Simulation summary

At the r²SCAN with HSE06 band edges level, the Y_{Sr} defect in rock-salt SrO (remark: further charges may be stable) shows a trap level E_t − E_v (+1/0) of 4.77 eV.
At the r²SCAN with HSE06 band edges level, the V_{Cd} defect in Cd5OS4 in I-4m2 (crystallographic site 4e, x/a = 0, y/b = 0, z/c = 0.22) (remark: further charges may be stable) shows a trap level E_t − E_v (+2/-1) of 1.13 eV and a trap depth E_c − E_t (+2/-1) of 0.61 eV.
At the HSE06 level, the V_{In} defect in AgMg2InSe4 in I-42m (remark: further charges may be stable) shows a trap level E_t − E_v (0/-1) of 1.18 eV and a trap depth E_c − E_t (0/-1) of 1.04 eV.
At the r²SCAN with HSE06 band edges level, the Nb_{Hf} defect in Hf2ON2 in P1 (Wyckoff position 1a (0.0, 0.51, 0.5)) (remark: further charges may be stable) shows a trap level E_t − E_v (+1/0) of 2.75 eV and a trap depth E_c − E_t (+1/0) of 0.41 eV.
According to r²SCAN with HSE06 band edges, W on Ta's site in SrGaTaO5 in C2/c has a trap level E_t − E_v (+1/0) of 3.97 eV, a trap depth E_c − E_t (+1/0) of 1.25 eV, a trap level E_t − E_v (0/-1) of 4.51 eV, a trap depth E_c − E_t (0/-1) of 0.71 eV, a trap level E_t − E_v (-1/-2) of 5.14 eV and a trap depth E_c − E_t (-1/-2) of 0.08 eV.
According to DD-RSH-CAM, interstitial H in ZrGeTe4 in Cmc21 has a trap level E_t − E_v (+1/-1) of 0.18 eV and a trap depth E_c − E_t (+1/-1) of 0.50 eV.
According to r²SCAN with HSE06 band edges, the Nb_{Hf} defect in Bi6HfO8(PO4)2 in C2 (remark: further charges may be stable) has a trap level E_t − E_v (+1/0) of 3.49 eV, a trap depth E_c − E_t (+1/0) of 0.63 eV, a trap level E_t − E_v (0/-3) of 3.99 eV and a trap depth E_c − E_t (0/-3) of 0.12 eV.
According to r²SCAN with HSE06 band edges, the W_{Sb} defect in ordoñezite (ZnSb2O6) (remark: further charges may be stable) has a trap level E_t − E_v (+1/0) of 2.61 eV and a trap depth E_c − E_t (+1/0) of 0.16 eV.
According to DD-RSH-CAM, the H_{i} defect in anti-Ruddlesden-Popper Ca4Sb2O in I4/mmm has a trap level E_t − E_v (+1/-1) of 0.72 eV and a trap depth E_c − E_t (+1/-1) of 1.01 eV.
According to DD-RSH-CAM, the H_{i} defect in SrSn3S4 in Pm has a trap level E_t − E_v (+1/-1) of 0.55 eV and a trap depth E_c − E_t (+1/-1) of 0.48 eV.
According to HSE06, the V_{Sc} defect in BaCuScTe2Se in Cmcm (remark: further charges may be stable) has a trap level E_t − E_v (+1/-2) of 0.15 eV, a trap depth E_c − E_t (+1/-2) of 0.86 eV, a trap level E_t − E_v (-2/-3) of 0.42 eV and a trap depth E_c − E_t (-2/-3) of 0.59 eV.
According to DD-RSH-CAM, the V_{Sb} defect in In3AlSb4 in P-43m (remark: further charges may be stable) has a trap level E_t − E_v (+1/-1) of 0.46 eV and a trap depth E_c − E_t (+1/-1) of 0.46 eV.
According to DD-RSH-CAM, the Cl_{S} defect in Bi4Cu4S9 in Pnma (direct coordinates 0.03 0.25 0.88, Wyckoff symbol 4c) (remark: further charges may be stable) has a trap level E_t − E_v (+1/-1) of 1.70 eV and a trap depth E_c − E_t (+1/-1) of 0.03 eV.
According to HSE06, the H_{i} defect in CaMgSi in Pnma (remark: further charges may be stable) has a trap level E_t − E_v (+1/-1) of 0.03 eV and a trap depth E_c − E_t (+1/-1) of 0.27 eV.
At the r²SCAN with HSE06 band edges level, the Ir_{Ti} defect in rutile TiO2 (remark: further charges may be stable) shows a trap level E_t − E_v (0/-1) of 1.86 eV and a trap depth E_c − E_t (0/-1) of 1.52 eV.
According to r²SCAN with HSE06 band edges, the Co_{In} defect in wolframite-type InVO4 in P2/c (remark: further charges may be stable) has a trap level E_t − E_v (+3/+2) of 0.80 eV.
According to r²SCAN with HSE06 band edges, the O_{i} defect in β-RbNdMo2O8 (remark: 4f levels left out) has a trap level E_t − E_v (+2/+1) of 1.19 eV.
According to r²SCAN with HSE06 band edges, the vanadium self-interstitial in zircon-type ScVO4 (remark: further charges may be stable) has a trap level E_t − E_v (+3/+2) of 2.42 eV.
At the r²SCAN+rVV10 with HSE06 band edges level, Te vacancy in TeSe2 in R-3m (remark: further charges may be stable) shows a trap level E_t − E_v (+4/+2) of 0.14 eV, a trap depth E_c − E_t (+4/+2) of 0.27 eV, a trap level E_t − E_v (+2/0) of 0.18 eV and a trap depth E_c − E_t (+2/0) of 0.23 eV.
According to r²SCAN with HSE06 band edges, the V_{As} defect in CaAs2O6 in P-31m has a trap level E_t − E_v (+2/+1) of 0.60 eV and a trap level E_t − E_v (+1/0) of 1.47 eV.
According to HSE06, the H_{i} defect in LaCuSe2 in P21/c has a trap level E_t − E_v (+1/-1) of 0.75 eV and a trap depth E_c − E_t (+1/-1) of 0.97 eV.
According to DD-RSH-CAM, Se vacancy in Na2PtSe2 in Cmc21 (site 4a at 0 0.05 0.26) has a trap level E_t − E_v (+1/0) of 0.75 eV, a trap depth E_c − E_t (+1/0) of 1.63 eV, a trap level E_t − E_v (0/-1) of 1.97 eV, a trap depth E_c − E_t (0/-1) of 0.41 eV, a trap level E_t − E_v (-1/-2) of 2.11 eV and a trap depth E_c − E_t (-1/-2) of 0.27 eV.
At the HSE06 level, the V_{Pd} defect in Pd3P2S8 in P-3m1 shows a trap level E_t − E_v (+1/0) of 0.09 eV, a trap depth E_c − E_t (+1/0) of 2.50 eV, a trap level E_t − E_v (0/-1) of 1.19 eV and a trap depth E_c − E_t (0/-1) of 1.41 eV.
According to HSE06, the Sn_{Bi} defect in Bi2Se2S in R3m (Wyckoff position 3a (0, 0, 0.2)) has a trap level E_t − E_v (+1/-1) of 0.76 eV and a trap depth E_c − E_t (+1/-1) of 0.35 eV.
According to DD-RSH-CAM, Ga vacancy in TaPtGa in F-43m (remark: further charges may be stable) has a trap level E_t − E_v (-2/-3) of 0.81 eV and a trap depth E_c − E_t (-2/-3) of 0.44 eV.
According to r²SCAN with HSE06 band edges, the La_{Si} defect in zinc-blende GeSi (remark: further charges may be stable) has a trap level E_t − E_v (+1/0) of 0.41 eV, a trap depth E_c − E_t (+1/0) of 0.69 eV, a trap level E_t − E_v (0/-1) of 0.53 eV and a trap depth E_c − E_t (0/-1) of 0.57 eV.
According to r²SCAN with HSE06 band edges, the N_{i} defect in Mg3MoN4 in Pmn21 (remark: further charges may be stable) has a trap level E_t − E_v (+3/+2) of 0.30 eV.
According to HSE06, the F_{Te} defect in frohbergite (FeTe2) has a trap level E_t − E_v (0/-2) of 0.72 eV and a trap depth E_c − E_t (0/-2) of 0.37 eV.
According to r²SCAN with HSE06 band edges, the Ni_{W} defect in Na3Ag3W2O6F6 in R-3 has a trap level E_t − E_v (-1/-2) of 2.12 eV, a trap depth E_c − E_t (-1/-2) of 1.90 eV, a trap level E_t − E_v (-2/-3) of 3.16 eV, a trap depth E_c − E_t (-2/-3) of 0.86 eV, a trap level E_t − E_v (-3/-4) of 3.61 eV and a trap depth E_c − E_t (-3/-4) of 0.41 eV.
At the HSE06 level, the V_{Si} defect in Cd2GeSiAs4 in I-4 (remark: further charges may be stable) shows a trap level E_t − E_v (+2/0) of 0.02 eV and a trap depth E_c − E_t (+2/0) of 0.99 eV.
According to HSE06, the F_{Te} defect in 2H-WTe2 in P63/mmc has a trap level E_t − E_v (+1/0) of 0.50 eV, a trap depth E_c − E_t (+1/0) of 0.74 eV, a trap level E_t − E_v (0/-1) of 1.21 eV and a trap depth E_c − E_t (0/-1) of 0.03 eV.
According to HSE06, the Na_{Ga} defect in K6Na3GaSb4 in P63/mmc has a trap level E_t − E_v (+1/0) of 0.34 eV, a trap depth E_c − E_t (+1/0) of 1.04 eV, a trap level E_t − E_v (0/-1) of 0.50 eV, a trap depth E_c − E_t (0/-1) of 0.88 eV, a trap level E_t − E_v (-1/-2) of 1.27 eV and a trap depth E_c − E_t (-1/-2) of 0.10 eV.